Calculated properties

Crystal	System	Method	Remark	Quadrupole coupling constant C<sub>Q</sub>(²⁷Al) [MHz]	Voronoi atomic spin population ρ [electrons]
sapphire (aluminum oxide)	O-site vacancy, charge -1, spin 1/2, about C1 symmetry, nucleus: Al with 5 O at 1.89 to 2.04 Å, with the most spin	r2SCAN on HSE06 geometries	this charge is never the stable one	-9.29	0.236
AlN (aluminum nitride)	C incorporated on the Al sublattice, charge 0, spin 1/2, about Cs symmetry, nucleus: Al with 4 N at 1.87 to 2.03 Å, 3.15 Å from the atom with the most spin	r2SCAN on HSE06 geometries	-	-7.70	0.029